Crystal  Symmetry  Method  Remark  Energy of formation [eV per atom]
BeZn2  No. 139  r²SCAN  -  0.16
K3AgC4N4  R3c  r²SCAN  -  -0.27
AgAl2O3Cl  No. 8  GGA-PBEsol  -  -2.08
FrCsAgInCl6  No. 216  PBEsol+SOC  -  -1.44
K4ZnSb2  No. 166  vdW-DF-cx  -  -0.45
Ti2InAlC  No. 123  LDA  -  -0.40
BaZn2  No. 191  MACE-MPA-0 (machine-learned potential)  -  -0.19
Mn2FeGa  No. 123  r²SCAN  doubtful: it relaxed to a cell whose proportions differ from the given one's by over 8%  -0.12